Calculated properties

When an N atom (in C2H6N; bonded to 2 C, and to 2 Rh of the surface) of the adsorbed product of the step SiMe3* → SiMe2* + Me* (earlier: SiMe3(NMe2) dissociates at its bond to NMe2) on bare Rh(111) (coverage 1.01 per nm²) is calculated with r²SCAN+rVV10 (remark: the product may have lower forms), the nitrogen–carbon bond length is 1.46 angstrom, the adsorbate–surface N–Rh bond length is 2.09 angstrom and the vertical offset Δz from the highest non-H atom of the pre-adsorption surface is 1.8 angstrom.

We ran r²SCAN+rVV10 on an N atom (in C6H19N3OTa; bonded to 2 C and Ta, and to Ga of the surface) of the adsorbed product of the step O-Ta(NMe2)4* + H2O → O-Ta(NMe2)3(OH)* + HNMe2 (earlier: Ta(NMe2)5 binds at O-H and loses NMe2 as HNMe2) on amorphous InGaZnO4 with 6.9 OH per nm² (coverage 0.86 per nm²) (remark: one small patch, and a learned potential made the glass; the surface is metastable, as it has a lower form; the product may have lower forms) and found that its nitrogen–carbon bond length is 1.48 angstrom, its nitrogen–tantalum bond length is 2.43 angstrom, its adsorbate–surface N–Ga bond length is 1.95 angstrom and its vertical offset Δz from the highest non-H atom of the pre-adsorption surface is 0.8 angstrom.

We ran r²SCAN+rVV10 on an N atom (in C4H12HfN2; bonded to 2 C and Hf; one of 2 alike) of the adsorbed product of the step O-H* + O-Hf(NMe2)3* → (O)2Hf(NMe2)2* + HNMe2 (earlier: Hf(NMe2)4 binds at O-H and loses NMe2 as HNMe2) on amorphous Ta2O5 with 4.7 OH per nm² (coverage 0.79 per nm²) (remark: one small patch, and a learned potential made the glass; the surface is metastable, as it has a lower form; the product may have lower forms) and found that its nitrogen–carbon bond length is 1.45 angstrom, its nitrogen–hafnium bond length is 2.02 angstrom and its vertical offset Δz from the highest non-H atom of the pre-adsorption surface is 1.5 angstrom.

When an N atom (bonded to C and Mo; one of 2 alike) of intact adsorbed Mo(NtBu)2(NMe2)2 on hydroxylated monoclinic HfO2(-111), with 2.3 terminal OH and 2.3 bridging OH per nm² (coverage 0.57 per nm²) is calculated with r²SCAN+rVV10, the nitrogen–carbon bond length is 1.44 angstrom, the nitrogen–molybdenum bond length is 1.74 angstrom and the vertical offset Δz from the highest non-H atom of the pre-adsorption surface is 2.7 angstrom.